{"formula": "rutile TiO2 with 1 Al for Ti and 1 interstitial H in 16 formula units", "case": "lowest arrangement found, stress-free, space group P1", "xc": "r2SCAN+rVV10", "remark": "not checked against measurements; the rutile cell can't hold a distortion that may lower it", "mean bond length of Ti [Å]": 1.948, "shortest bond of Ti [Å]": 1.825, "effective coordination number of Ti": 5.8, "largest displacement of Ti from its ideal site [Å]": 0.23, "mean bond length of Al [Å]": 1.909, "shortest bond of Al [Å]": 1.885}
{"formula": "rutile-type TiO2 with 1 Y and 1 Ta substituted on the Ti sublattice per 8-formula-unit cell", "case": "lowest arrangement found, stress-free, space group Cm", "xc": "r2SCAN+rVV10", "remark": "not checked against measurements", "mean bond length of Ti [Å]": 1.943, "shortest bond of Ti [Å]": 1.821, "effective coordination number of Ti": 5.5, "largest displacement of Ti from its ideal site [Å]": 0.28, "mean bond length of Y [Å]": 2.193, "shortest bond of Y [Å]": 2.161}
{"formula": "rutile TiO2 with 2 In for Ti and 2 Cl for O in 8 formula units", "case": "lowest arrangement found, stress-free, space group Imma", "xc": "r2SCAN+rVV10", "remark": "not checked against measurements", "mean bond length of Ti [Å]": 1.928, "shortest bond of Ti [Å]": 1.815, "effective coordination number of Ti": 4.9, "largest displacement of Ti from its ideal site [Å]": 0.49, "mean bond length of In [Å]": 2.168, "shortest bond of In [Å]": 2.124}
{"formula": "rutile-type TiO2 with 1 Al and 1 P substituted on the Ti sublattice per 16-formula-unit cell", "case": "lowest arrangement found, stress-free, space group P1", "xc": "r2SCAN+rVV10", "remark": "not checked against measurements; the rutile cell can't hold a distortion that may lower it", "mean bond length of Ti [Å]": 1.939, "shortest bond of Ti [Å]": 1.738, "effective coordination number of Ti": 5.6, "largest displacement of Ti from its ideal site [Å]": 0.26, "mean bond length of Al [Å]": 1.906, "shortest bond of Al [Å]": 1.882}
{"formula": "TiO2 in the rutile structure with La on 2 of the Ti sites and 1 O site left vacant in 8 formula units", "case": "lowest arrangement found, (110) film at +2% biaxial strain, space group P1", "xc": "r2SCAN+rVV10", "remark": "not checked against measurements; the rutile cell is partly reconstructed; for one orientation of the dopants", "mean bond length of Ti [Å]": 1.901, "shortest bond of Ti [Å]": 1.716, "effective coordination number of Ti": 4.7, "largest displacement of Ti from its ideal site [Å]": 0.69, "mean bond length of La [Å]": 2.433, "shortest bond of La [Å]": 2.335}
{"formula": "α-PbO2-type TiO2 with 2 Al for Ti and 1 O vacancy in 8 formula units", "case": "one quasi-random cell, stress-free, space group P1", "xc": "r2SCAN+rVV10", "remark": "not checked against measurements; the α-PbO2-type cell's phonons weren't tested", "mean bond length of Ti [Å]": 1.927, "effective coordination number of Ti": 5.3, "mean bond length of Al [Å]": 1.839, "effective coordination number of Al": 4.9}
{"formula": "anatase TiO2:Nd,F (1 Nd replacing Ti, 1 F replacing O, 8-formula-unit cell)", "case": "lowest arrangement found, stress-free, space group Cm", "xc": "r2SCAN+rVV10", "remark": "not checked against measurements", "mean bond length of Ti [Å]": 1.938, "effective coordination number of Ti": 5.8, "mean bond length of Nd [Å]": 2.316, "effective coordination number of Nd": 5.7}
{"formula": "TiO2 (anatase, 8 f.u.) with Ti partially replaced by 2 Sc and 2 Ta", "case": "lowest arrangement found, stress-free, space group P-1", "xc": "r2SCAN+rVV10", "remark": "not checked against measurements", "mean bond length of Ti [Å]": 1.956, "shortest bond of Ti [Å]": 1.860, "effective coordination number of Ti": 5.9, "largest displacement of Ti from its ideal site [Å]": 0.13, "mean bond length of Sc [Å]": 2.067, "shortest bond of Sc [Å]": 2.031}
{"formula": "α-PbO2-phase TiO2 with 1 Y on the Ti sublattice and 1 F on the O sublattice per 8-f.u. supercell", "case": "lowest arrangement found, stress-free, space group P1", "xc": "r2SCAN+rVV10", "remark": "not checked against measurements; the α-PbO2-type cell is partly reconstructed; the α-PbO2-type cell's phonons weren't tested", "mean bond length of Ti [Å]": 1.935, "effective coordination number of Ti": 5.3, "mean bond length of Y [Å]": 2.206, "effective coordination number of Y": 5.8}
{"formula": "TiO2 (structure type: anatase)", "case": "(112) film at 0% biaxial strain, space group I41/amd", "xc": "r2SCAN+rVV10", "remark": "not checked against measurements", "mean bond length of Ti [Å]": 1.945, "shortest bond of Ti [Å]": 1.929, "effective coordination number of Ti": 6, "largest displacement of Ti from its ideal site [Å]": 0.00, "largest displacement of O from its ideal site [Å]": 0.00}
{"formula": "Te-substituted brookite TiO2 (1 Te replacing Ti per 8 formula units)", "case": "stress-free, space group P1", "xc": "r2SCAN+rVV10", "remark": "not checked against measurements; the brookite cell's phonons weren't tested", "mean bond length of Ti [Å]": 1.950, "effective coordination number of Ti": 5.8, "mean bond length of Te [Å]": 2.064, "effective coordination number of Te": 5.3}
{"formula": "rutile (TiO2)_16 cell with Be occupying 1 of the Ti sites and 1 of the interstitial sites", "case": "lowest arrangement found, stress-free, space group C2/m", "xc": "r2SCAN+rVV10", "remark": "not checked against measurements; the rutile cell is partly reconstructed; the rutile cell can't hold a distortion that may lower it", "mean bond length of Ti [Å]": 1.947, "shortest bond of Ti [Å]": 1.832, "effective coordination number of Ti": 5.8, "largest displacement of Ti from its ideal site [Å]": 0.27, "mean bond length of Be [Å]": 1.638, "shortest bond of Be [Å]": 1.591}
{"formula": "8-formula-unit anatase TiO2 supercell with 2 Sn substituted for Ti", "case": "one quasi-random cell, stress-free, space group C2/m", "xc": "r2SCAN+rVV10", "remark": "not checked against measurements", "mean bond length of Ti [Å]": 1.952, "effective coordination number of Ti": 5.9, "mean bond length of Sn [Å]": 2.039, "effective coordination number of Sn": 6}
{"formula": "Ba/F co-substituted rutile TiO2 (1 Ti-site Ba and 2 O-site F per 8 f.u.)", "case": "lowest arrangement found, stress-free, space group Imm2", "xc": "r2SCAN+rVV10", "remark": "not checked against measurements; the rutile cell is partly reconstructed", "mean bond length of Ti [Å]": 1.918, "shortest bond of Ti [Å]": 1.811, "effective coordination number of Ti": 5.2, "largest displacement of Ti from its ideal site [Å]": 0.68, "mean bond length of Ba [Å]": 2.552, "shortest bond of Ba [Å]": 2.413}
{"formula": "Y/Cl co-substituted rutile TiO2 (2 Ti-site Y and 2 O-site Cl per 8 f.u.)", "case": "lowest arrangement found, stress-free, space group Imma", "xc": "r2SCAN+rVV10", "remark": "not checked against measurements", "mean bond length of Ti [Å]": 1.927, "shortest bond of Ti [Å]": 1.802, "effective coordination number of Ti": 4.9, "largest displacement of Ti from its ideal site [Å]": 0.52, "mean bond length of Y [Å]": 2.254, "shortest bond of Y [Å]": 2.212}
{"formula": "TiO2 (rutile phase, 8-f.u. supercell, 3 Ti replaced with Ce)", "case": "one quasi-random cell, stress-free, space group C2", "xc": "r2SCAN+rVV10", "remark": "not checked against measurements", "mean bond length of Ti [Å]": 1.932, "shortest bond of Ti [Å]": 1.807, "effective coordination number of Ti": 5.1, "largest displacement of Ti from its ideal site [Å]": 0.42, "mean bond length of Ce [Å]": 2.226, "shortest bond of Ce [Å]": 2.150}